Calculated properties

[rev-vdW-DF2] Langmuir–Hinshelwood reaction of Ta(NH)I3* with H* yielding Ta(NH)I2* and HI* on N-terminated epsilon-TaN(10-11) (remark: the barrier may be far too high, as the path may not begin at the reactant's lowest pose): Ta-I separation at the saddle point for the dissociating bond = 4.53 Å, I–H distance in the transition state, forming bond = 1.73 Å, absolute value of the transition-state imaginary frequency, frozen slab = 601 1/cm, net Bader charge on the adsorbate in the activated complex = -0.41 e, ZPVE correction to the forward barrier height = -0.08 eV